Computed values

With r²SCAN+rVV10, we obtain for Cu2CdSiTe2Se2 (space group C2) a shear modulus of 24 GPa and a Young's modulus of 65 GPa.
Calculations on Ca2FeTaO6 (space group P2_1/c) with r²SCAN+U yield a shear modulus of 95 GPa and a Young's modulus of 242 GPa.
Calculations on NiAl2S4 (space group P-3m1) with r²SCAN+U+rVV10 yield a shear modulus of 26 GPa and a Young's modulus of 65 GPa.
Calculations on Cu3Au-type Ni3In with GGA-PBEsol yield a shear modulus of 73 GPa and a Young's modulus of 193 GPa.
With r²SCAN+rVV10, we obtain for CdGe2I6 (space group P-31m) a shear modulus of 10 GPa and a Young's modulus of 24 GPa.
With DFT-LDA, we obtain for Hf3Te4 (space group C2/m) a shear modulus of 43 GPa and a Young's modulus of 109 GPa.
With r²SCAN+rVV10, we obtain for YZnSn2 (space group P4/nmm) a shear modulus of 38 GPa and a Young's modulus of 97 GPa.
Calculations on SrCuGe3 (space group I4mm) with r²SCAN yield a shear modulus of 36 GPa and a Young's modulus of 93 GPa.
Calculations on BaNiTeO6 (space group P312) with r²SCAN+U yield a shear modulus of 48 GPa and a Young's modulus of 124 GPa.
With r²SCAN, we obtain for FeCo3Al2 (space group P-3m1) a shear modulus of 117 GPa and a Young's modulus of 292 GPa.
Calculations on Y2ZrO5 (space group C2/c) with r²SCAN yield a shear modulus of 53 GPa and a Young's modulus of 142 GPa.
Calculations on Li3YN2 (space group Ia-3) with r²SCAN yield a shear modulus of 47 GPa and a Young's modulus of 120 GPa.
With r²SCAN, we obtain for ScTi2Al5 (space group I4/mmm) a shear modulus of 81 GPa and a Young's modulus of 193 GPa.
Calculations on SiSeS (space group P2_1/c) with r²SCAN+D4 yield a shear modulus of 11 GPa and a Young's modulus of 27 GPa.
Calculations on Zn3Te2Se (space group Cc) with r²SCAN yield a shear modulus of 27 GPa and a Young's modulus of 69 GPa.
Calculations on Ti3Nb2Ga3 (space group P6_3/mcm) with r²SCAN yield a shear modulus of 84 GPa and a Young's modulus of 211 GPa.